The etch step (*O)2SiF(OH) + HF(g) + HF(g) → (*O)2SiF2 + HF(g) + H2O(g) (HF replacing OH, with a second HF as the proton's relay) on amorphous SiO2 with a surface OH concentration of 4.1 × 10¹⁴ cm⁻² (at a site where one Si atom starts bonded to F at 1.59, O at 1.59, O at 1.61, O at 1.63 Å, 1.45 nm² cell) was studied in r²SCAN+rVV10 (remark: one patch of a glass that a learned potential made; one site of one small amorphous model; the reference surface relaxed to a lower form; the surface is metastable, as it has a lower form), where its length of the newly formed Si-F bond in the product equals 1.58 Å. Within r²SCAN+rVV10, the etch step (*Si)2(*SiF)Si• + CHF3(g) → (*Si)2(*SiF)SiF + CHF2(g) (the dangling bond taking F from CHF3) on Si(100)-(2×1):F with one F on each dimer atom (1.18 nm² cell) is found to have a length of the newly formed Si-F bond in the product of 1.60 Å.